O-vacancy defect close to the HfO2-on-InP(001) interface (InP termination: In), 2.1 Å into the amorphous HfO2 from interface 1, the upper cation-terminated (001) face of InP against HfO2, at a site bonded to 3 Hf; DFT-r2SCAN (remark: one site in one model; includes a wider rearrangement of the stack; the carrier is trapped on other atoms nearby; not converged with the cell's size; a lower structure may be missing; the same calculation in HSE06 missed its lab check); effective correlation energy U (negative for negative-U behavior), charge state +1 -2.77 eV
alpha-quartz silica (space group P3221), C-H pair (C_Si–H_i), total magnetization (μB): 1 for q = 0, 0 for q = -1, metastable minimum for q = 0; r2SCAN + one-dimensional multiphonon theory with HSE06 coupling (remark: one charge is never the lowest (negative U); such values missed their lab check badly, and real capture can be far faster); direct multiphonon-emission cross section for conduction-band electron capture at 300 K, q = 0 1.6e-14 cm²
short-circuited Rh(111)/Hf0.5Zr0.5O2(111)/Rh(111) capacitor with the film in the ferroelectric Pca2_1 phase, 6 cation planes thick, ordered alloy, fcc Rh strained to fit the film, abrupt single-domain model, polarization counted from cubic fluorite, with 1/2 N added for each outermost cation at its top interface; RPBE on r2SCAN+rVV10 geometries (remark: not checked against measurements; such voltages were far off in lab checks, mostly with the wrong sign); built-in voltage Vbi (top minus bottom electron barrier, D = 0) 0.35 V
cubic yttrium oxide (space group Ia-3), Ge-N pair (Ge_Y–N_O), charge -1, spin 1/2, on the Y site with 6 O at a mean 2.28 Å, about C1 symmetry, nucleus: O with 3 Y at 2.19 to 2.20 Å, 2.9 Å from the atom with the most spin; PBEsol on HSE06 geometries (remark: this charge is never the stable one); ¹⁷O isotropic hyperfine coupling constant -20.6 MHz; electron–nuclear dipolar coupling constant T for ¹⁷O (A∥ = A_iso + 2T) -4.81 MHz; nuclear quadrupole coupling constant of ¹⁷O -0.50 MHz; atomic spin population (Voronoi partitioning) 0.043 electrons